DFT results

aqueous SiH2(SiH3)–F + H3O⁺ acid hydrolysis reaction (Si–F cleavage, cluster model of Si following a halogen etch), 3 added explicit waters, c(etchant) = 1 mol/L, along the associative path; r²SCAN-D4/SMD//B3LYP-D4 (remark: this method missed its lab check; no saddle was found, so a constrained structure stands in for it; probably too high, as the hydronium must stay beside the bond); free energy of the Si–O bond-forming transition state TS1 relative to the isolated reactants at 25 °C: 55.8 kJ/mol
acidic hydrolysis of Ge(OH)3-OSi(OH)3 (model cluster for the oxide of SiGe) at its Ge–O bond using H3O⁺ in aqueous medium, 3 added explicit waters, c(etchant) = 1 mol/L, along the associative path; ωB97M-V/C-PCM//B3LYP-D4 (remark: this method missed its lab check; in ωB97M-V/SMD it lies below a neighboring minimum, so is no barrier from that side; probably too high, as the hydronium must stay beside the bond); free energy of the Ge–O bond-forming transition state TS1 relative to the isolated reactants at 25 °C: 45.9 kJ/mol; free energy of the hydrogen-transfer transition state TS2 with respect to the isolated reactants at 25 °C: 67.7 kJ/mol; ΔG(isolated reactants → TS3) at 25 °C with Ge-O bond breaking and H transfer in TS3: 72.7 kJ/mol